Substitutional Ta on the Cu site at the maximum of the generalized stacking fault energy (GSFE) curve for 1/6[11-2] slip on the (111) plane in copper (Cu) (space group Fm-3m) was studied in r2SCAN meta-GGA (remark: not checked against measurements), where its segregation energy at the site closest to the fault plane (negative = bound) equals -0.049 eV and its change in fault energy per 1% of sites, estimated for a dilute random solid solution equals -2.4 mJ/m².

Cd_Ga at the ISF on the (111) plane in gallium(III) antimonide (GaSb) (space group F-43m) (q = -1) was studied in r2SCAN meta-GGA (remark: not checked against measurements), where its dopant segregation energy at the site closest to the fault plane, taken from the side of the polar fault with the lower dopant energy, negative values meaning segregation is favored equals -0.012 eV.

Y substituting for In at the I1 intrinsic stacking fault on (0001) in indium mononitride (InN) (space group P6_3mc) (q = 0) was studied in r2SCAN meta-GGA (remark: not checked against measurements), where its segregation energy at the site closest to the fault plane (negative = bound) equals 0.004 eV, its minimum segregation energy among sites near the fault, negative if attractive equals 0.002 eV and its change in fault energy per 1% of sites, estimated for a dilute random solid solution equals 1.4 mJ/m².

Within BEEF-vdW on rescaled rev-vdW-DF2 geometries, Cl_Mo defect 1.2 Å beneath the Si-terminated hexagonal MoSi2(10-11) surface (relaxed Cl position: off-site) (remark: the same calculation in rev-vdW-DF2 missed its lab check on pure metals; metastable, as the impurity lies lower away from the site; reference state: a host atom moved far off its site) is found to have an energy of segregation from the corresponding site 4.6 Å deep to this site (negative if favorable) of -4.32 eV.

Within r2SCAN meta-GGA, manganese on the titanium sublattice at the (001) stacking fault in titanium disilicide (TiSi2) (space group Fddd) (shift vector 1/4[110], axes chosen so that b is shortest, a intermediate and c longest) (remark: not checked against measurements) is found to have a segregation energy at the site closest to the fault plane (negative = bound) of -0.065 eV and a minimum segregation energy among sites near the fault, negative if attractive of -0.084 eV.

Al_Pt at the ISF on the (111) plane in platinum (Pt) (space group Fm-3m) was studied in r2SCAN meta-GGA (remark: not checked against measurements), where its segregation energy at the site closest to the fault plane (negative = bound) equals 0.023 eV and its minimum segregation energy among sites near the fault, negative if attractive equals -0.034 eV.

Mn on Zn's site at the intrinsic stacking fault on (111) in ZnTe (space group F-43m) (charge 0) was studied in PBEsol on r2SCAN geometries (remark: not checked against measurements), where its segregation energy at the site closest to the fault plane (negative = bound) equals -0.017 eV.

Co_Ag at the ISF on the (111) plane in metallic silver (Ag) (space group Fm-3m) was studied in RPBE on r2SCAN geometries (remark: not checked against measurements), where its segregation energy at the site closest to the fault plane (negative = bound) equals 0.065 eV and its minimum segregation energy among sites near the fault, negative if attractive equals 0.001 eV.

Be replacing B at the coherent twin interface with (111) twin plane in boron monoarsenide (BAs) (space group F-43m) (rotational twin, defect charge q = -1) was studied in PBEsol on rescaled r2SCAN geometries (VASP) (remark: not checked against measurements; uncertain by about 0.005 eV from the potential step across the fault), where its dopant segregation energy at the site closest to the fault plane, taken from the side of the polar fault with the lower dopant energy, negative values meaning segregation is favored equals -0.011 eV and its dopant segregation energy at the most favorable site near the fault, taken from the side of the polar fault with the lower dopant energy, negative values meaning segregation is favored equals -0.028 eV.

Re replacing Ru at the coherent twin interface with (111) twin plane in elemental ruthenium (Ru) (space group Fm-3m) was studied in RPBE on r2SCAN geometries (remark: not checked against measurements), where its segregation energy at the site closest to the fault plane (negative = bound) equals -0.085 eV.

(0001) intrinsic stacking fault of type I2 with an B interstitial in osmium (Os) (space group P6_3/mmc) was studied in r2SCAN meta-GGA (remark: not checked against measurements), where its E_seg at the most favorable fault site, negative for attraction to the fault equals -1.833 eV.

Al in place of one Co atom 0.1 Å below the Co/Si-terminated CoSi(100) surface was studied in r2SCAN+rVV10 on rescaled rev-vdW-DF2 geometries (remark: the same calculation in rev-vdW-DF2 missed its lab check on pure metals; the slab may have a lower magnetic state), where its energy of segregation from the corresponding site 4.3 Å deep to this site (negative if favorable) equals -1.42 eV.

Boron on a carbon site at an antiphase domain boundary lying on (110) in carborundum (SiC) (space group F-43m) (after a lateral shift from the ideal structure, charge state -1) was studied in PBEsol on r2SCAN geometries (remark: not checked against measurements; the reference site may not be converged), where its segregation energy at the site closest to the fault plane (negative = bound) equals -1.049 eV.

Within HSE06 on r2SCAN geometries (VASP), germanium on a gallium site at an antiphase domain boundary lying on (110) in gallium monophosphide (GaP) (space group F-43m) (after a lateral shift from the ideal structure, charge state +1) (remark: not checked against measurements; the reference site may not be converged) is found to have a segregation energy at the site closest to the fault plane (negative = bound) of -0.398 eV.

Within rev-vdW-DF2, Ge-substituted NiAl(100) (Al-terminated, one Al → Ge, site depth 2.9 Å) (remark: this method missed its lab check on pure metals) is found to have an energy of segregation from the corresponding site 5.7 Å deep to this site (negative if favorable) of 0.05 eV.

In on Ge's site at the extrinsic stacking fault on (111) in Ge (space group Fd-3m) (charge -1) was studied in PBEsol on rescaled r2SCAN geometries (VASP) (remark: not checked against measurements), where its segregation energy at the site closest to the fault plane (negative = bound) equals 0.009 eV and its minimum segregation energy among sites near the fault, negative if attractive equals -0.018 eV.